Calculated properties

the coincidence interface of Si-terminated CoSi2(111) with Al-terminated α-Al2O3(0001), matched at 7:4 surface cells, rotated by 19.1°, Al2O3 strained by 4.5% and 4.5% / r2SCAN meta-GGA (remark: not checked against measurements; an idealized interface; the partner is strained, as a thick film wouldn't be) / W<sub>sep</sub> for cleavage within the CoSi<sub>2</sub>, interfacial CoSi<sub>2</sub> layer left on the interface: 3.19 J m⁻²
the coincidence interface of Si-terminated CoSi2(111) with β-Si3N4(0001), matched at 4:1 surface cells, rotated by 0°, Si3N4 strained by -1.2% and -1.2% / r2SCAN meta-GGA (remark: not checked against measurements; an idealized interface) / W<sub>sep</sub> for cleavage within the CoSi<sub>2</sub>, interfacial CoSi<sub>2</sub> layer left on the interface: 3.13 J m⁻²
coincidence interface of Si-terminated CoSi2(111) with Ti(0001), matched at 7:12 surface cells, rotated by 10.9°, Ti strained by -2.2% and -2.2% / r2SCAN+rVV10 (remark: not checked against measurements; an idealized interface; the partner has distorted; the interface was relaxed in a higher electronic state; its electronic or magnetic state is unsure) / W<sub>sep</sub> for cleavage within the CoSi<sub>2</sub>, interfacial CoSi<sub>2</sub> layer left on the interface: 3.85 J m⁻²